Simulation summary

According to HSE06 on r2SCAN geometries, an O atom (bonded to 1 In, 1 Ga and 2 Zn; 3.17 Å from the defect) at interstitial H (charge -1; as a hydroxyl; nearest metals Zn at 2.4 Å, In at 2.6 Å, In at 2.6 Å, Zn at 2.8 Å and In at 3.2 Å) in amorphous-phase InGaZnO4 (remark: such values missed their lab check; a learned potential made the glass; it may ionize in a larger cell; metals trap two of the electrons, and in HSE06 such forms are almost never as stable as charge +1; includes a lasting rearrangement of the glass) has a quadrupole coupling C_Q of ¹⁷O of -1.46 MHz.